Computed values

HfO2 (monoclinic, (001) orientation) on SiO2 (amorphous), O atom (bonded to 4 Hf at 2.13 to 2.37 Å; 2.1 Å from the defect's centre; 5.2 Å into the monoclinic HfO2 from the interface) at an O vacancy (charge +2; 5.9 Å into the monoclinic HfO2 from the interface) in a stack by r2SCAN ΔSCF on HSE06 geometries (remark: atoms' shifts narrowly missed their lab check; one small model of the interface) → core-level O 1s binding-energy shift (relative to the same atom without the defect) 0.82 eV
HfZrO4 (Pc), C on O's site, on the O site with 2 Hf + 2 Zr neighbours at a mean 2.19 Å, net spin 1 μB at charge -1 and 0 μB at charge -2 by DD-r2SCAN (remark: one charge is never the lowest (negative U)) → mass-weighted displacement ΔQ between the charge states (-1/-2) 2.62 amu^½ Å, largest displacement of an atom between the charge states (-1/-2) 0.11 Å
AlMo3 (Pm-3n), free-standing 0.44 nm diameter [110] nanowire, periodic Al2Mo5 cell of 7 atoms, current parallel to the wire, at 300 K by DFT-r2SCAN (remark: not checked against measurements; magnetic here, unlike the bulk, perhaps spuriously; functionals differ widely on its moments; gapped, so only thermal carriers conduct and the value is very unsure) → ballistic conductance 0.0228 G₀, ballistic conductance per cross-sectional area 0.0116 ×10¹⁵ S/m², ratio to the bulk's ballistic conductance per area 0.0234, ratio to the bulk's conductivity (at the same constant relaxation time) 0.0047
neutral hydrolysis of the Si–C bond of the SiC or SiCO model cluster SiF3-CH2Si(OH)3 in water, pure water, 3 explicit water molecules added, associative alternative to the lowest pathway identified by r2SCAN-D4/SMD//B3LYP-D4 (remark: this method missed its lab check) → Gibbs energy barrier at 25 °C (largest rise from the reactants or any minimum reached first) 133.9 kJ/mol
the gas-phase protolysis BBr2I + HI → BBrI2 + HBr by transition-state theory with Eckart tunneling on r2SCAN-D4//ωB97X-D3(BJ) (remark: the same calculation in ωB97M-V missed its lab check on rates) → log10 of the rate constant in cm³ molecule⁻¹ s⁻¹ (100 °C, high-pressure limit) -23.8, log10 of the rate constant in cm³ molecule⁻¹ s⁻¹ (200 °C, high-pressure limit) -21.6, log10 of the rate constant in cm³ molecule⁻¹ s⁻¹ (300 °C, high-pressure limit) -20.1, log10 of the rate constant in cm³ molecule⁻¹ s⁻¹ (400 °C, high-pressure limit) -19.0
diffusion of the interstitial O along the Σ3 (112)[1-10] symmetric tilt grain boundary in fluorite CoSi2 by DFT-PBEsol (remark: not checked against measurements) → migration barrier (along [1-10]) 0.73 eV, migration barrier (along [11-1]) 2.00 eV, migration barrier in the easiest direction minus the bulk's -0.16 eV, migration barrier in the easiest direction minus the bulk's, plus the segregation energy -1.63 eV
O-vacancy defect in an a-In-W-O film composition of In:W = 5:1 (atomic), averaged across sites by HISS + transition-state theory with r2SCAN prefactors (remark: a learned potential made the glass; not checked against measurements) → log10 of the lowest-barrier hop's rate per second (charge +2, the vacancy moves, at 100 °C) 3.5, log10 of the lowest-barrier hop's rate per second (charge +2, the vacancy moves, at 250 °C) 6.1, log10 of the lowest-barrier hop's rate per second (charge +2, the vacancy moves, at 400 °C) 7.6
SiH2I2* → SiHI2* + H* on Si-terminated IrSi(011) (b < a < c) with 19.1 Ir nm⁻² preadsorbed, surface cell area 1.57 nm² by optB88-vdW//rev-vdW-DF2 (remark: the same calculation in rev-vdW-DF2 missed its lab check on clean surfaces' barriers; the surface itself rearranges; an adsorbed state may be short-lived; the saddle has no imaginary mode on a rigid slab) → reverse activation barrier from the separately adsorbed products 2.13 eV
amorphous InZnO_x (In/Zn = 5/1), O atom (of a hydroxyl; neighbours Zn at 2.04 Å (which has 4 O), In at 2.25 Å (6 O), In at 2.37 Å (6 O); H at 0.969 Å; 0.97 Å from the defect) at interstitial H (charge +1; as a hydroxyl; nearest metals Zn at 2.3 Å, Zn at 2.3 Å, In at 2.5 Å, In at 2.6 Å and In at 2.7 Å) by DFT-r2SCAN (remark: not checked against measurements; a learned potential made the glass; without the cell's charged background, about 0.2 eV higher per unit of positive charge; with the core hole its sign may differ) → initial-state O 1s binding-energy shift (relative to its element's mean in the defect-free film) 0.89 eV, initial-state O 1s binding-energy shift (relative to the same atom without the defect) 1.73 eV
gaseous Co(PF3)3, name: tris(trifluorophosphine)cobalt by G0W0@ωB97X-D3(BJ)//ωB97X-D3(BJ) (remark: not checked against measurements) → binding energy of occupied level 7 (counted from the highest, with levels of like energy grouped) 10.2 eV, binding energy of occupied level 8 (counted from the highest, with levels of like energy grouped) 12.8 eV, binding energy of occupied level 9 (counted from the highest, with levels of like energy grouped) 12.8 eV, binding energy of occupied level 10 (counted from the highest, with levels of like energy grouped) 12.9 eV, binding energy of occupied level 11 (counted from the highest, with levels of like energy grouped) 14.4 eV, binding energy of occupied level 12 (counted from the highest, with levels of like energy grouped) 14.4 eV
α-tellurium(IV) oxide, barium at the tellurium position (Ba(Te)) by DFT-r2SCAN → Bader charge of the Ba atom (defect charge 0) 1.65 e, Bader charge of the Ba atom (defect charge -2) 1.62 e
free-standing (001) nanosheet of β-Ga2O3 (C2/m) containing 6 layers of cations, indexed on a 12.2 × 3.0 × 5.8 Å cell, 2×1 supercell, 1 O per face each replaced by 2 Cl, per 37 Å² cell by r2SCAN+rVV10 (remark: not checked against measurements) → mean bond length of Cl bound to 1 cation (at the surface) 2.10 Å, mean Bader charge of Cl bound to 1 cation (at the surface) -0.54 e
the reaction BH2OC(CF3)(CHC(CF3)(O))* → BHOC(CF3)(CHC(CF3)(O))* + H* on Ir(111) by harmonic transition-state theory on RPBE//rev-vdW-DF2 (remark: the path may not begin at the reactant's pose; no saddle was found on the path) → log10 of the backward rate constant in s⁻¹ (300 °C, per site at unit coverages) 10.3, log10 of the reaction probability per collision from the gas (300 °C) -5.8
CH3CH2O on (CH3)3CN-precovered Mo(110) (2.9 (CH3)3CN/nm²), surface cell area 1.75 nm² by rev-vdW-DF2 → net Bader charge on the adsorbate -0.64 e, work function change on adsorption -0.19 eV, highest harmonic wavenumber of the adsorbate 3019 cm-1
post-reaction complex of the gas-phase ligand exchange TaI5 + Al(N(CH3)2)3 → Ta(N(CH3)2)I4 + Al(N(CH3)2)2I, multiplicity = 1 by r2SCAN-D4//ωB97X-D3(BJ) (remark: not checked against measurements) → enthalpy at 298 K relative to the separated reactants -124.7 kJ/mol
amorphous indium gallium zinc oxide with an atomic ratio of In:Ga:Zn = 1:3:2, Zn atom (bonded to 4 O; 2.82 Å from the defect) at interstitial H (charge -1; as a hydroxyl; nearest metals Ga at 2.3 Å, Zn at 2.4 Å, Zn at 2.7 Å, In at 2.8 Å and Ga at 2.8 Å) by DFT-r2SCAN (remark: such values missed their lab check; a learned potential made the glass; metals trap two of the electrons, and in HSE06 such forms are almost never as stable as charge +1; includes a lasting rearrangement of the glass) → quadrupole coupling C_Q of ⁶⁷Zn -20.8 MHz, field-gradient asymmetry η 0.63
niobium trialuminide (I4/mmm), interstitial phosphorus (P(i)), PH3 and H2 partial pressures of 1 bar each, compound formation neglected by r2SCAN+rVV10 on rescaled r2SCAN geometries (remark: not checked against measurements) → log10 of the solubility in P atoms per host atom (100 °C) -52.2, log10 of the solubility in P atoms per host atom (400 °C) -28.5, log10 of the solubility in P atoms per host atom (800 °C) -17.4
(010)-oriented monoclinic HfO2 between (110)-oriented tungsten electrodes with an additional 5.6 oxygen atoms per square nanometre, added O atom (bonded to 3 W at 2.07 to 2.19 Å and 2 Hf at 2.28 to 2.78 Å; 1.3 Å outside the electrode's outer plane) at interstitial O (1.3 Å outside the electrode's outer plane) in a stack by DFT-r2SCAN (remark: one small model of the interface) → Bader charge of O (ground state) -1.27 e
Hf–N bond-breaking step in wet etching of surface-oxidized hafnium nitride by aqueous HF with H3O⁺ (Hf(OH)3-NHHf(OH)3 cluster), microsolvated by 3 additional H2O, c(preassociated etchant) = 1 mol/L, entering ligand first adds to the metal center by ωB97M-V/SMD//B3LYP-D4 (remark: this method missed its lab check; includes the metal's uptake of water; the metal may hold too few waters; forms with a further bridge, which can be much lower, were left out) → Gibbs energy of the reactant complex relative to the separated reactants (25 °C) -230.7 kJ/mol, Gibbs energy of the first transition state relative to the separated reactants (Hf-F forms, 25 °C) -198.5 kJ/mol, Gibbs energy of the second transition state relative to the separated reactants (Hf-N breaks and H transfer, 25 °C) -213.4 kJ/mol, Gibbs energy of the product complex relative to the separated reactants (25 °C) -343.3 kJ/mol
isolated Zr adatom at a close-packed step edge of Al(100) by DFT-PBEsol (remark: the same calculation in r2SCAN+rVV10 missed its lab check on barriers; the adatom is metastable, as it's lower once it enters or rearranges the surface; it may sink or react before it hops) → hopping barrier along the step's foot 0.199 eV, barrier for descending the step by a hop, from its upper edge 1.719 eV, barrier for descending the step by exchange, from its upper edge 0.067 eV
clean TiC(100) surface, recoil ejection of Ti from the surface, momentum imparted along the outward normal to Ti lying 0.10 Å below the uppermost atom and held to the surface by 5 Ti-C bonds, 0.75 nm² surface cell at 0 K by DFT-r2SCAN → mean length of its Ti-C bonds to the surface (before the kick) 2.14 Å, Bader charge of the kicked Ti (before the kick) 1.72 e, mean Bader charge of the C bonded to it (before the kick) -1.70 e
HCOOH adsorbate on a bare β-Si3N4(0001) slab, intact molecule, surface coverage 0.67 nm^-2 by HSE06-D3//r2SCAN+rVV10 (remark: not checked against measurements; the surface is metastable, as it has a lower form; at best metastable, as a reacted form is lower in r2SCAN+rVV10) → adsorption energy (negative if bound) -2.84 eV
amorphous Ga-Zn oxide (Ga:Zn = 2:1), O atom (bonded to 3 Ga; 3.82 Å from the defect) at interstitial H (charge -1; as H on metal; nearest metals Ga at 1.6 Å, Zn at 1.8 Å, Ga at 3.0 Å, Ga at 3.1 Å and Ga at 3.2 Å) by HSE06 on r2SCAN geometries (remark: such values missed their lab check; a learned potential made the glass; usually not the lowest form at this charge; includes a lasting rearrangement of the glass) → quadrupole coupling C_Q of ¹⁷O 6.45 MHz
VCl3 + CH3Cl abstraction channel of the gas-phase VCl4 + CH3 reaction by ωB97X-D3(BJ) → reaction entropy at 298 K and 1 bar 19.0 J/(mol K), zero-point contribution to the reaction enthalpy 16.3 kJ/mol
the reaction HI* → H* + I* on Si-terminated TaSi2(10-12) precovered with 6.5 I per nm², 1.53 nm² cell by harmonic transition-state theory on r2SCAN+rVV10//rev-vdW-DF2 (remark: the same calculation in rev-vdW-DF2 missed its lab check on clean surfaces' barriers; the barrier may be too high, as the path starts above the reactants' lowest state; the layer rearranges into a higher form than its reference, and a lower one may exist; the search may have missed a lower arrangement of the layer) → log10 of the reaction probability per collision from the gas (300 °C, if the layer doesn't block it) -10.4
CNH2* on Al-terminated NiAl(100) by RPBE//rev-vdW-DF2 (remark: the same calculation in rev-vdW-DF2 missed its lab check) → formation energy (against CH4(g), NH3(g) and H2(g)) 2.10 eV
amorphous InGaZnO4 of low density (5.53 g/cm³), O atom (of a hydroxyl; neighbours Zn at 1.97 Å (which has 4 O), Ga at 2.21 Å (5 O), In at 2.25 Å (6 O); H at 0.968 Å; 0.97 Å from the defect) at interstitial H (charge +1; as a hydroxyl; nearest metals Zn at 2.5 Å, Ga at 2.7 Å, In at 2.8 Å, Zn at 2.9 Å and Zn at 3.0 Å), 1 eV broadening, energy scale calibrated to ZnO's measured peak by r2SCAN with a full core hole (remark: not checked against measurements; a learned potential made the glass) → peak cross-section of the O K-edge absorption (1st of 3 peaks) 1.33 Mb, peak cross-section of the O K-edge absorption (2nd of 3 peaks) 0.71 Mb, peak cross-section of the O K-edge absorption (3rd of 3 peaks) 0.68 Mb
Ge dangling bond with O_3 back-bonding and an added F, near the GeO2-on-Ge(001) interface, a-GeO2 side of interface 2, d = 3.6 Å by DFT-HSE06 (remark: one site in one model; the site was built around H, so may be tight; a lower structure may be missing; not checked against measurements) → binding energy (positive if bound) relative to a free F atom (Fermi level at the VBM of Ge) 5.10 eV, binding energy (positive if bound) relative to a free F atom (Fermi level at the CBM of Ge) 5.08 eV
amorphous GaZnO_x (Ga/Zn = 1/1), O atom (bonded to 2 Ga and 1 Zn; 2.60 Å from the defect) at an O vacancy holding one H (charge +1; as H on metal; the missing O was bonded to 2 Ga and 1 Zn; nearest metals Ga at 1.8 Å, Ga at 1.9 Å, Zn at 2.6 Å, Zn at 2.9 Å and Ga at 3.3 Å) by DFT-r2SCAN (remark: not checked against measurements; a learned potential made the glass; without the cell's charged background, about 0.2 eV higher per unit of positive charge; with the core hole its sign may differ) → initial-state O 1s binding-energy shift (relative to its element's mean in the defect-free film) -0.01 eV, initial-state O 1s binding-energy shift (relative to the same atom without the defect) -0.08 eV
the reaction Si2H6* → 2 SiH3* on Si-terminated NbSi2(10-12) precovered with 3.9 N(CH3)2 per nm², 1.53 nm² cell by rev-vdW-DF2 (remark: not checked against measurements; the layer rearranges into a higher form than its reference, and a lower one may exist; an adsorbed state may be short-lived) → reaction energy (each species adsorbed separately) -0.68 eV
bixbyite In2O3 (Ia-3), As on O's site, charge +2, spin 1/2, about C1 symmetry, nucleus: In with 6 O at 2.10 to 2.24 Å, 3.27 Å from the atom with the most spin by DFT-HSE06 (remark: this charge is never the stable one; the isotropic part lacks core polarization) → isotropic ¹¹⁵In hyperfine coupling a 19.5 MHz, axial ¹¹⁵In hyperfine coupling b (A∥ = a + 2b) 1.93 MHz
baddeleyite-type HfO₂, substitutional Tc on the Hf site, charge -1, spin 1, about C1 symmetry, nucleus: Hf with 7 O at 2.04 to 2.25 Å, 3.39 Å from the atom with the most spin by r2SCAN on HSE06 geometries → net spin on the atom (in its Voronoi cell) 0.001 electrons